Calculated properties

Crystal & Symmetry & Case & Functional & Remark & Result \\
\hline
the reactant complex of the gas-phase ligand exchange SiH2(OCH3)2 + BH3 → SiH3OCH3 + BH2OCH3 & - & singlet & PBE0-D3(BJ)//ωB97X-D3(BJ) & not checked against measurements & enthalpy at 298 K relative to the separated reactants -79.6 kJ/mol \\
diffusion of the pair of substitutional Cl and a vacancy on Ir sites along the Σ5 (310)[001] symmetric tilt grain boundary in CsCl-type IrAl & - & - & RPBE & not checked against measurements & segregation energy from the same defect in bulk IrAl (negative if bound) -1.37 eV \\
amorphous In-Ga-Zn oxide (In:Ga:Zn = 1:1:2) & - & nearest metal to an H on metal at an O vacancy holding two H (charge +2) & r2SCAN ΔSCF & not checked against measurements; a learned potential made the glass; some sites include a lasting rearrangement of the glass & scatter (1σ) of the core-level Zn 2p binding-energy shift (over 6 sites where that is Zn) 0.20 eV \\
m-zirconium(IV) oxide & - & C$_{\mathrm{O}}$–C$_{\mathrm{O}}$ pair, charge -1, spin 1/2, on the O site with 4 Zr at a mean 2.21 Å and the O site with 3 Zr at a mean 2.09 Å, about C1 symmetry, nucleus: Zr with 6 O at 2.08 to 2.29 Å and 1 C at 2.38 Å, 3.72 Å from the atom with the most spin & PBEsol on HSE06 geometries & this charge is never the stable one & net spin on the atom (in its Voronoi cell) 0.070 electrons \\
Al(Me-amd)(C$_2$H$_5$)$_2$ dissociation on Al-terminated NiAl(100) (Al(Me-amd)(C$_2$H$_5$)$_2$* → Al(C$_2$H$_5$)$_2$* + Me-amd*) & - & Me-amd: N,N'-dimethylacetamidinate & harmonic transition-state theory on RPBE//rev-vdW-DF2 & a bond is so stretched that an adsorbate may be little more than its pieces & log10 of the forward rate constant in s⁻¹ (200 °C) 7.4; log10 of the forward rate constant in s⁻¹ (300 °C) 8.5; log10 of the forward rate constant in s⁻¹ (400 °C) 9.3 \\
Nb & Im-3m & Os on Nb's site & RPBE on r2SCAN geometries & not checked against measurements & solution energy (against bulk Os) -1.10 eV \\
amorphous In-Ga-Zn oxide (In:Ga:Zn = 1:4:1) & - & O atom (neighbours Ga at 1.91 Å (which has 5 O), In at 2.13 Å (5 O), In at 2.16 Å (6 O)), defect-free, quenched sample 4, 1 eV broadening, energy scale calibrated to ZnO's measured peak & r2SCAN with half a core hole & not checked against measurements; a learned potential made the glass & peak cross-section of the O K-edge absorption (1st of 3 peaks) 1.09 Mb; peak cross-section of the O K-edge absorption (2nd of 3 peaks) 0.80 Mb; peak cross-section of the O K-edge absorption (3rd of 3 peaks) 0.67 Mb \\
Cl-elimination step SiCl$_3$N(C(CH$_3$)(NCH$_3$))(CH$_3$)(ad) → SiCl$_2$N(C(CH$_3$)(NCH$_3$))(CH$_3$)(ad) + Cl(ad) on the Co/Si termination of CoSi$_2$(110) & - & - & harmonic transition-state theory on rev-vdW-DF2 & this method missed its lab check on barriers; the saddle is mainly another motion than the bond's breaking & log10 of the backward rate constant in s⁻¹ (300 °C, per site at unit coverages) -3.7; log10 of the reaction probability per collision from the gas (300 °C) -5.3 \\
elementary step Si$_3$H$_8$* → SiH$_3$SiH$_2$SiH$_2$* + H* on NiSi$_2$(111) (Si termination) with CH$_2$CHCH$_2$ pre-adsorbed at 5.2 per nm² & - & A = 1.15 nm² & r2SCAN+rVV10//rev-vdW-DF2 & not checked against measurements; the surface itself rearranges; the layer has a lower arrangement that the search missed; the search may have missed a lower arrangement of the layer & reaction energy (each species adsorbed separately) -0.42 eV \\
formation of (CH$_3$)$_3$CNH* and H* from (CH$_3$)$_3$CNH$_2$* on the Mo(110) slab with Cp preadsorbed at a surface density of 2.3 nm⁻² & - & A = 1.75 nm² & r2SCAN+rVV10//rev-vdW-DF2 & the same calculation in rev-vdW-DF2 missed its lab check on clean surfaces' barriers; the clean surface's cell may differ in width & energy of the transition state less that on the clean surface, both relative to the gas 0.40 eV \\
non-polar Pbcn phase of Hf$_{0.5}$Zr$_{0.5}$O$_2$ with 12.5% of the cations replaced by Al and 6.25% by W & - & zero external stress, random alloy modelled by one Hf$_{13}$Zr$_{13}$Al$_4$W$_2$O$_{64}$ SQS & HSE06 on r2SCAN+rVV10 geometries & not checked against measurements & highest filled level relative to the polar Pca21 phase's (aligned at the anions) -0.10 eV; lowest empty level relative to the polar Pca21 phase's (aligned at the anions) 0.09 eV \\
wolfram & #223 & dissolved Ni & RPBE on r2SCAN geometries & the same calculation in r2SCAN missed its lab check on differences between solutes & equilibrium activation energy of diffusion by vacancies, from its most stable site 6.15 eV \\
a 5-layer stack of InSe in AbbA BccB CaaC BccB CaaC stacking & - & sites lettered from the bottom, anions in capitals & LDA & not checked against measurements; the LDA lacks long-range dispersion & interlayer binding energy (per interface) 10.19 meV/Å² \\
layered hexagonal (held flat) Zn0.67Mg0.33O with Hf on 4.17% of the cation sites and compensating vacancies on 4.17% of the cation sites & - & stress-free, one quasi-random Zn28Mg16Hf2O48 cell & r2SCAN+rVV10 & - & volume per cation site 22.48 Å³; c/a ratio 1.267 \\
ordered Mg$_{0.125}$Zn$_{0.875}$Se & #216 & P$_{\mathrm{Mg}}$ defect, ordered phase of the alloy & r²SCAN & - & local moment on the P atom (charge 0, in its PAW sphere) 0.33 μB \\
elemental rhodium & #225 & solute Mo on the (111) surface, referenced to molybdenum replacing a surface-layer rhodium atom in the middle of the terrace, one solute per 8.0 Å of step, on unreconstructed vicinal (332) with terraces of width 12.3 Å and close-packed B steps exposing triangular microfacets & GGA-PBEsol & not checked against measurements & site energy (in place of a step-edge Rh atom) 0.08 eV; site energy (in place of a top-layer Rh atom at the step's foot) -0.45 eV; site energy (attached to the step as an adatom, with the extra Rh atom at the bulk's energy) 0.93 eV; site energy (as an adatom on the terrace, with the extra Rh atom at the bulk's energy) 1.93 eV \\